4H-SiC in P6$_3$mc, B substitutional on Si paired with a F substitutional on C, 4H polytype, charge +1, spin 1/2, on the hexagonal site of Si and the quasi-cubic site of C, about C1 symmetry, nucleus: Si with 4 C at 1.88 to 1.89 Å, 2.89 Å from the atom with the most spin
functional: r2SCAN on HSE06 geometries
remark: this charge is never the stable one; the isotropic part lacks core polarization
isotropic ²⁹Si hyperfine parameter A$_{iso}$: -32.5 MHz
²⁹Si anisotropic HFCC A$_{aniso}$ (A∥ = A$_{iso}$ + 2A_aniso): -1.84 MHz

beta-Si$_3$N$_4$, Mg substitutional on Si paired with a Si-on-N antisite, charge 0, spin 1/2, on the N site with 3 Si at a mean 1.73 Å, about Cs symmetry, nucleus: Si with 3 N at 1.87 to 1.99 Å, part of the defect, 4.6 Å from the atom with the most spin
functional: DD-PBE0 on HSE06 geometries
remark: the isotropic part lacks core polarization
isotropic ²⁹Si hyperfine parameter A$_{iso}$: -0.27 MHz
²⁹Si anisotropic HFCC A$_{aniso}$ (A∥ = A$_{iso}$ + 2A_aniso): 0.16 MHz

diamond cubic Si in Fd-3m, C on Si's site next to In on Si's site, charge 0, spin 1/2, about Cs symmetry, nucleus: Si with 4 Si at 2.36 Å, 3.78 Å from the atom with the most spin, mean of 2 alike, the lower in isotropic coupling's size of 2 such
functional: DD-PBE0 on HSE06 geometries
remark: the cell is far too small for this state; the isotropic part lacks core polarization
isotropic ²⁹Si hyperfine parameter A$_{iso}$: -1.58 MHz
²⁹Si anisotropic HFCC A$_{aniso}$ (A∥ = A$_{iso}$ + 2A_aniso): -2.00 MHz

HfSiO$_4$ in I4$_1$/amd, Si-on-Hf antisite paired with a Ti substitutional on Hf, charge +1, spin 1/2, about C1 symmetry, nucleus: Si with 4 O at 1.56 to 1.68 Å, 1.68 Å from the atom with the most spin
functional: HSE06
remark: the isotropic part lacks core polarization
isotropic ²⁹Si hyperfine parameter A$_{iso}$: 27.1 MHz
²⁹Si anisotropic HFCC A$_{aniso}$ (A∥ = A$_{iso}$ + 2A_aniso): -0.80 MHz

alpha-Al2O3 in R-3c, Si on Al's site next to Si on Al's site, charge +1, spin 1/2, about C1 symmetry, nucleus: Si with 6 O at 1.70 to 1.89 Å, part of the defect, 3.77 Å from the atom with the most spin
functional: PBEsol on HSE06 geometries
remark: this charge is never the stable one; the isotropic part lacks core polarization
isotropic ²⁹Si hyperfine parameter A$_{iso}$: -43.6 MHz
²⁹Si anisotropic HFCC A$_{aniso}$ (A∥ = A$_{iso}$ + 2A_aniso): -1.12 MHz

low quartz (SiO$_2$), P substitutional on Si paired with a Zr substitutional on Si, charge 0, spin 1/2, about C1 symmetry, nucleus: Si with 4 O at 1.60 to 1.63 Å, 3.0 Å from the atom with the most spin
functional: r2SCAN on HSE06 geometries
remark: this charge is never the stable one; the isotropic part lacks core polarization
isotropic ²⁹Si hyperfine parameter A$_{iso}$: -7.84 MHz
²⁹Si anisotropic HFCC A$_{aniso}$ (A∥ = A$_{iso}$ + 2A_aniso): -0.64 MHz